First-principles data

DFT (r2SCAN) predicts that Li4Si2B2O9 [P1, #1] has a density of 2.73 g/cm³, an energy above competing phases of 53 meV/atom and a cohesive energy of 5.81 eV/atom.

DFT (r2SCAN) predicts that Na2AsH [Cmcm, #63] has a formation energy of -0.4 eV per atom.

DFT (r2SCAN) gives ThW2O8 [P422, #89] a density of 7.64 g/cm³ and a cohesive energy of 6.79 eV/atom.

DFT (r2SCAN) predicts that Ni2Po2Br [R-3m, #166] has a resistivity at 300 K of 27 μΩ cm.